First-principles data

LaAlGa2 in P-3m1 by PET-MAD-S 1.6 (machine-learned potential) => formation enthalpy -0.57 eV per atom
Nb<sub>5</sub>In<sub>3</sub> in Cmmm by PBEsol => B<sub>0</sub> 152 GPa